DFT results

[B3LYP-D4/C-PCM with 12 explicit outer waters] [MoO2(C7H4O3)(OH)(H2O)]⁻ dissolved in water, octahedral, singlet, ligand bound by 1 carboxyl O and 1 phenolic O; ligand, in any protonation state: salicylate: mean Mo–O bond length to the ligand's phenol group = 2.043 angstrom, mean Mo–O_carboxyl distance = 2.046 angstrom, mean distance from molybdenum to its oxo oxygen atoms = 1.716 angstrom, average Mo–O distance to the hydroxo ligands = 1.926 angstrom, average Mo–OH₂ bond length = 2.413 angstrom, number of hydrogen bonds donated to outer-sphere water molecules = 3